First-principles data

Q: What does vdW-DF-cx give for C12H8Br2AuN4 (P-1) (remark: doubtful: it includes the strain energy of another functional's geometry)?
A: The enthalpy of formation is 0.10 eV per atom.

Q: What does HSE06 give for ordered Cs<sub>1.5</sub>Rb<sub>0.5</sub>S (P-4m2, No. 115)?
A: The enthalpy of formation is -1.09 eV per atom.

Task: estimate the r2SCAN result for Ge1 Li2 S4 Zn1 (I-42m).
Answer: enthalpy of formation -1.04 eV per atom

Task: estimate the r2SCAN result for Ag5Au3 (P4/mmm).
Answer: enthalpy of formation -0.02 eV per atom

Task: estimate the LAK result for MnSTe (F-43m, No. 216).
Answer: enthalpy of formation -0.10 eV per atom

Q: What does PET-OMat-S (machine-learned potential) give for LaPtCuIn<sub>2</sub> (P4/nmm, No. 129)?
A: The enthalpy of formation is -0.55 eV per atom.

Task: estimate the PBEsol result for LuAlB<sub>2</sub>O<sub>6</sub> (R-3, No. 148).
Answer: enthalpy of formation -2.99 eV per atom

Q: What does WC give for LiHg<sub>2</sub>AlSe<sub>4</sub> (I-4, No. 82)?
A: The enthalpy of formation is -0.69 eV per atom.